DFT results

Within r2SCAN, the (1 0 0) facet of CuFe$_{2}$Ge$_{2}$ (space group Pnma) is found to have a surface energy of 1.42 J/m².

Within r²SCAN+U, SrCaNiP$_{2}$O$_{8}$ (space group P$\bar{1}$) is found to have a largest atomic moment of 1.71 μB, a magnetisation of 0.00 T and a lead of parallel spins over the best other order of -1 meV per magnetic atom.

Within the Boltzmann equation for a metal (r²SCAN, scaled by Ziman's formula, with PBEsol's spin-orbit correction), B2 WMo (space group Pm-3m) is found to have a phonon-limited resistivity at 77 K by Ziman's formula in r2SCAN, with any correction for spin-orbit coupling of 0.81 μΩ cm.

Within r2SCAN, Y$_{4}$Se$_{3}$ (space group Cmmm) is found to have a net magnetic moment of 0.00 μB per atom.